DFT results

formula & symmetry & method & theoretical E$_{g}$ [eV] \\
\hline
AgCuSe & Cm & DFT-HSE06 & 1.08 \\